DFT results

monoclinic CdHgZn6Se8 (#8) by DFT-PBEsol -> volume 24 Å³/atom
cubic TbNi4Au (#216), neutral missing terbium atom, 24-atom cell by DFT-PBEsol -> average outward displacement of the defect's nearest neighbors -0.051 Å, largest atomic shift in the host crystal 0.161 Å
stannite CuZn2InS4 (I-42m), (100) surface, 10.8 Å film by DFT-r2SCAN -> surface energy γ 1.1 J/m^2
hexagonal CaY3 (#187), yttrium-site hafnium (next to 12 Y), 1 in 27 by DFT-HSE06 -> electronic density of states near the Fermi level (within about 0.4 eV) 1.220 states/eV per atom
rhombohedral BeHgS2(11-20) surface (#160), 7.5 Å film by DFT-HSE06 -> calculated band gap 2.6 eV
tetragonal Mg3VRh4 (#123) by DFT-r2SCAN -> electronic density of states near the Fermi level (within about 0.4 eV) 0.606 states/eV per atom, spin polarization near the Fermi level 29.21 %, maximum atom-resolved spin moment 0.644 μ_B
tetragonal SrCu2B2O6 (#140), boron-site germanium, 1 in 8 by N12 (remark: not the ground state) -> net magnetic moment of the simulation cell (spin only) 4.932 μ_B, maximum atom-resolved spin moment 0.534 μ_B
tetragonal SrAgSi (#119), silver-site zinc, 1 in 10 by PET-OMAD-S (machine-learned potential) -> ΔE_sub -0.2 eV
TiCrC (R3m), (11-20) surface, 7.4 Å film by WC -> electron work function 3.4 eV
monoclinic AuAsTe (#12) by DFT-r2SCAN -> electronic density of states near the Fermi level (within about 0.2 eV) 0.250 states/eV per atom
rhombohedral Ti4Pt4GeSi3 (#160), neutral missing titanium atom (site 4 of 4), 36-atom cell, from the pure elements by DFT-r2SCAN -> E_form 4.8 eV
Pt2S2SeTe (Cm), neutral Se vacancy (site 1 of 2), 36-atom cell by r2SCAN+D3(BJ) -> electronic density of states near the Fermi level (within about 0.4 eV) 0.232 states/eV per atom